DFT results

| compound | case | functional | remark | lowest frequency of resonant phonon scattering, identified from phase shifts, sharp or broad [THz] |
|---|---|---|---|---|
| zinc-blende silicon carbide | Mg substituting for C, net charge +4, off-centre Mg in the optimised geometry, akin to an interstitial with an adjacent vacancy | PBEsol (partly with r2SCAN force constants) + T-matrix | not checked against measurements; the defect's scattering is probably a little low; a charged defect's resonance can depend on the cell's size; from a small supercell, whose images affect the defect strongly | 4.0 |